Computed values

VPtTe4 (C2/m) by PBE+D3(BJ) => crystal density 8.529 g cm⁻³, ⟨d$_{NN}$⟩ 2.694 angstrom, a 13.05 angstrom, b lattice parameter 3.809 angstrom, lattice constant c 6.864 angstrom, β angle of the conventional unit cell 120.3 degrees